Computed values

Formula	Symmetry	Theory	Net moment [μB per atom]
N-niobium(V) oxide	-	r2SCAN	0.00
AgAl12O18	P2/m	r2SCAN	0.00
ScZr6Sn2N6	R-3m	r2SCAN	0.00
Ba4Sr2Mg2MnTiMo2O18	Immm	r²SCAN+U	0.00